Computed values

According to ωB97X-D3(BJ), the gas-phase protolysis MoH2Cp2 + HI → MoHCp2I + H2 has a ΔS_rxn at 298 K and 1 bar of -25.0 J/(mol K) and a change in zero-point energy on reaction of -3.5 kJ/mol.

According to ωB97X-D3(BJ), the ligand-exchange pathway from Si(CH3)4 + Si2H6 to SiH(CH3)3 + CH3SiH2SiH3 in the gas phase has a ΔS_rxn at 298 K and 1 bar of 28.9 J/(mol K) and a change in zero-point energy on reaction of 2.4 kJ/mol.

At the ωB97X-D3(BJ) level, the gas-phase reaction IrCl3 + HI → IrCl2I + HCl shows a ΔS_rxn at 298 K and 1 bar of -3.9 J/(mol K) and a change in zero-point energy on reaction of 2.3 kJ/mol.

According to ωB97X-D3(BJ), gas-phase SiH2Cl2 activation by Rh(CH2CHCH2)(CO)2 through oxidative addition to yield Rh(CH2CHCH2)(SiH2Cl)Cl(CO)2 (remark: a species has a lower, rearranged form) has a ΔS_rxn at 298 K and 1 bar of -174.1 J/(mol K) and a change in zero-point energy on reaction of 6.0 kJ/mol.